First-principles data

Formula, Space group, Case, Functional, Remark, Result
β-Ga2O3 (C2/m) with As on 8.33% of the Ga sites (3.2×10²¹ cm⁻³), -, "periodic array of neutral dopants, site beside 6 O, at the undoped r2SCAN lattice, site symmetry m, no spin-orbit coupling", LAK on r2SCAN geometries, not checked against measurements; one dopant per cell can't show mixed charge states, number of free carriers per dopant in the host's bands 0.00
zinc-blende BP, -, Au_B defect, DD-RSH-CAM, "spin-orbit coupling matters here, and is left out; less sure for a partly filled d or f shell", transition level above valence band (+1/0) 0.61 eV; transition level below conduction band (+1/0) 1.34 eV; transition level above valence band (0/-1) 1.21 eV; transition level below conduction band (0/-1) 0.74 eV
a 6-layer stack of BN in Ab Bc Ab Ca Bc Ca stacking, -, "sites lettered from the bottom, anions in capitals", r2SCAN+rVV10, not checked against measurements, interlayer binding energy (per interface) 21.71 meV/Å²
N on Si's site with added H near the interface of HfO2 on Si(001), -, "8.2 Å into the Si from interface 2, the lower (001) face of Si against HfO2", TASK, one site in one model; shallow levels aren't counted; the passivant doesn't stay bonded at the defect, stable charge across the gap of Si 0.00 e
ScAl, Pm3̄m, "solute Mn atoms, rich limits set by the pure elements or spontaneous vacancies, ignoring other compounds", r2SCAN, this method missed its lab check; this route is in doubt, "equilibrium activation energy of diffusion by Sc vacancies, from its most stable site (Sc-rich) 3.84 eV; equilibrium activation energy of diffusion by Al vacancies, from its most stable site (Sc-rich) 3.23 eV; equilibrium activation energy of diffusion by Sc vacancies, from its most stable site (Al-rich) 1.84 eV; equilibrium activation energy of diffusion by Al vacancies, from its most stable site (Al-rich) 5.17 eV"
reaction MoHCp(CO)3* → MoCp(CO)3* + H* on Mo(110) precovered with 1.7 (Cp) per nm², -, 1.75 nm² cell, harmonic transition-state theory on rev-vdW-DF2, "this method missed its lab check on clean surfaces' barriers; an adsorbed state may be short-lived; it may split as it lands; may be too fast, as any rise to the separated fragments isn't counted", log10 of the forward rate constant in s⁻¹ (200 °C) 13.0; log10 of the forward rate constant in s⁻¹ (300 °C) 13.0; log10 of the forward rate constant in s⁻¹ (400 °C) 13.0
SiH₂Cl₂* dissociating to SiHCl₂* + H* on Ni/Si-terminated NiSi(111) at 0.6 iPr-dad/nm², -, "1.54 nm² cell, iPr-dad: 1,4-diisopropyl-1,4-diazabutadiene", optB88-vdW//rev-vdW-DF2, the same calculation in rev-vdW-DF2 missed its lab check on clean surfaces' barriers; the clean surface's cell may differ in width; it binds differently on the clean surface, "energy of the transition state less that on the clean surface, both relative to the gas 0.03 eV"
polar Pca2_1 Hf₀.₅Zr₀.₅O₂(001) slab between the (110) faces of two tungsten electrodes shorted together, -, "8 cation planes thick, ordered alloy, bcc W strained to fit the film, abrupt single-domain model, polarization counted from cubic fluorite, polarized from bottom to top, with one added O atom between cation planes 1 and 2 from the bottom, one per 79 Å², neutral cell", PBEsol with a finer k-mesh on r2SCAN+rVV10 geometries, not checked against measurements, "formation energy of the added O (relative to O2 at 0 K, uncorrected) -0.95 eV"
amorphous ternary oxide containing indium and zinc in a mole ratio of 1 to 3, -, "O atom (bonded to 2 In and 1 Zn; to 3 In and 1 Zn without the defect; 3.22 Å from the defect) at an O vacancy (charge 0; the missing O was bonded to 2 In and 2 Zn; nearest metals In at 1.5 Å, In at 2.0 Å, Zn at 2.5 Å, Zn at 2.9 Å and Zn at 3.0 Å)", HSE06 on r2SCAN geometries, such values missed their lab check; a learned potential made the glass; includes a lasting rearrangement of the glass, quadrupole coupling C_Q of ¹⁷O 3.87 MHz
"Sn-O hydrolysis TS in water, Sn(OH)₃-OSn(OH)₃ cluster model of SnO₂", -, "3 further explicit waters, in pure water, hydrolysis; at this point: Sn-O breaks", ωB97M-V/SMD//B3LYP-D4, -, Sn-O Wiberg bond order (bond to the leaving group) 0.06
surface reaction H₂O* + Cl* → HCl* + OH* on the Al-terminated NiAl(100) surface, -, -, RPBE//rev-vdW-DF2, "freeing the products takes more than this barrier; a lower minimum lies just before the saddle; no saddle, and the path may rise further; a reactant or product has no intact minimum", energy of the proposed path's top above the separately adsorbed reactants 0.71 eV
bulk SnF4, I4/mmm, etch reaction SnF4(s) + 2 CF3COOH(g) → SnF2(CF3COO)2(g) + 2 HF(g), HSE06-D3(BJ)//r2SCAN+rVV10, only r2SCAN+rVV10 has a lab check's verdict, overall reaction energy per atom removed 1.53 eV